crystal	method	remark	result
single Mg adatom on the uncovered wurtzite ZnO(10$\bar{1}$0) surface	transition-state theory on HSE06//r2SCAN+rVV10 with r2SCAN+rVV10's prefactor	the same calculation in r2SCAN+rVV10 missed its lab check on barriers; the adatom is metastable, as it's lower once it enters or rearranges the surface; only a scale, as the barrier is under 3 kT	site-to-site jump frequency per path along the easiest direction at 250 °C 4.1e+11 s⁻¹; site-to-site jump frequency per path along the easiest direction at 400 °C 7.4e+11 s⁻¹
one adsorbed Mn atom on an Ag(100) substrate	transition-state theory on r2SCAN+rVV10	this method missed its lab check on barriers	site-to-site jump frequency per path along the easiest direction at 25 °C 32000 s⁻¹; site-to-site jump frequency per path along the easiest direction at 100 °C 1.3e+06 s⁻¹; site-to-site jump frequency per path along the easiest direction at 250 °C 9e+07 s⁻¹; site-to-site jump frequency per path along the easiest direction at 400 °C 9.3e+08 s⁻¹
one Ti adatom on strained Cu(110) (ε$_{xx}$ = ε$_{yy}$ = +3%)	transition-state theory on r2SCAN+rVV10	not checked against measurements; the adatom is metastable, as it's lower once it enters or rearranges the surface	site-to-site jump frequency per path along the easiest direction at 25 °C 1.6e+09 s⁻¹; site-to-site jump frequency per path along the easiest direction at 100 °C 7e+09 s⁻¹; site-to-site jump frequency per path along the easiest direction at 250 °C 3.8e+10 s⁻¹; site-to-site jump frequency per path along the easiest direction at 400 °C 9.6e+10 s⁻¹
W/Au(111) (single adatom, 3% biaxial compression)	transition-state theory on RPBE with r2SCAN+rVV10's prefactor	not checked against measurements; the adatom is metastable, as it's lower once it enters or rearranges the surface	site-to-site jump frequency per path along the easiest direction at 25 °C 1.1e+10 s⁻¹; site-to-site jump frequency per path along the easiest direction at 100 °C 3.1e+10 s⁻¹
one adsorbed Cl atom on an Ni(100) substrate	transition-state theory on RPBE	the same calculation in r2SCAN+rVV10 missed its lab check on barriers	site-to-site jump frequency per path along the easiest direction at 25 °C 1.2e+10 s⁻¹; site-to-site jump frequency per path along the easiest direction at 100 °C 3.1e+10 s⁻¹
one adsorbed Mn atom on an Al(110) substrate	transition-state theory on PBEsol with r2SCAN+rVV10's prefactor	the same calculation in r2SCAN+rVV10 missed its lab check on barriers; the adatom is metastable, as it's lower once it enters or rearranges the surface	site-to-site jump frequency per path along the easiest direction at 25 °C 2100 s⁻¹; site-to-site jump frequency per path along the easiest direction at 100 °C 160000 s⁻¹; site-to-site jump frequency per path along the easiest direction at 250 °C 2.1e+07 s⁻¹; site-to-site jump frequency per path along the easiest direction at 400 °C 3.2e+08 s⁻¹
one adsorbed Ni atom on an Mo(100) substrate	transition-state theory on RPBE with PBEsol's prefactor	the same calculation in r2SCAN+rVV10 missed its lab check on barriers	site-to-site jump frequency per path along the easiest direction at 25 °C 7.2e-06 s⁻¹; site-to-site jump frequency per path along the easiest direction at 100 °C 0.026 s⁻¹; site-to-site jump frequency per path along the easiest direction at 250 °C 300 s⁻¹; site-to-site jump frequency per path along the easiest direction at 400 °C 53000 s⁻¹
atomic Ga on a single HfS$_{2}$ sheet (1T polytype, isolated adatom)	transition-state theory on HSE06//r2SCAN+rVV10 with r2SCAN+rVV10's prefactor	the same calculation in r2SCAN+rVV10 missed its lab check on barriers; the program warned about an electronic state; may depend on the cell and k-mesh; only a scale, as the barrier is under 3 kT	site-to-site jump frequency per path along the easiest direction at 250 °C 1.3e+11 s⁻¹; site-to-site jump frequency per path along the easiest direction at 400 °C 2.3e+11 s⁻¹